DFT results

Calculations on SnSiSe4 (C2) with MACE-MPA-0 (machine-learned potential) yield a heat of formation of -0.3 eV/atom.